Computed values

Within rev-vdW-DF2, W in place of one Ti atom 4.2 Å below the Si-terminated C49-TiSi2(021) surface (axes a < c < b) (remark: this method missed its lab check on pure metals; the real surface would probably be partly covered by its own adatoms) is found to have a substitution energy (W taken from solid W, Ti returned to solid Ti) of 1.44 eV and a segregation energy (from the like site 4.5 Å deep, negative if this site is favored) of -0.11 eV.